Calculated properties

crystal & symmetry & functional & result \\
\hline
C15 LuFe2 & Fd-3m & r2SCAN meta-GGA & mean Bader basin volume V_Bader of Lu 14.6 Å^3; mean Bader basin volume V_Bader of Fe 16.2 Å^3 \\
SnTiSr₂O₆ & C2/m, No. 12 & r2SCAN meta-GGA & mean Bader basin volume V_Bader of Sr 15.8 Å^3; mean Bader basin volume V_Bader of Ti 6.7 Å^3; mean Bader basin volume V_Bader of Sn 9.4 Å^3; mean Bader basin volume V_Bader of O 13.0 Å^3 \\
GaPd₅P & P4/mmm, No. 123 & r2SCAN meta-GGA & mean Bader basin volume V_Bader of Pd 15.7 Å^3; mean Bader basin volume V_Bader of Ga 12.2 Å^3; mean Bader basin volume V_Bader of P 12.3 Å^3 \\
Au₄Pd₃Sc₂ & C2/m, No. 12 & r2SCAN meta-GGA & mean Bader basin volume V_Bader of Sc 10.1 Å^3; mean Bader basin volume V_Bader of Pd 17.5 Å^3; mean Bader basin volume V_Bader of Au 19.8 Å^3 \\